Crystal; Space group; Case; Functional; Computed widest gap near the Fermi level [eV]; Computed gap between filled and empty levels [eV]
Ca3Mg2Cu2P4; P-3m1, trigonal; -; HSE06; 0.989; 0.989
wurtzite-stannite MgCu2SiSe4; -; Cd at the Cu position, 1/8 substitution; HSE06; 1.827; 0.000
InNbO4; P2/c, monoclinic; Ag at the Nb position, 1/4 substitution; PBEsol; 2.022; 0.716
Ga3AlPAs3; Pmm2, orthorhombic; neutral Ga on the P site, supercell size: 32 atoms; DSH; 0.809; 0.000